DFT results

diamond cubic Si, Se_Si, zero net charge | r²SCAN (remark: rough, as its electronic state depends on the k-points; sensitive to a small gap between the defect's levels) | Se self-force constant along the softest principal axis 5.9 eV/Å² | on-site force constant of Se along the intermediate principal axis 5.9 eV/Å² | Se self-force constant along the stiffest principal axis 7.4 eV/Å²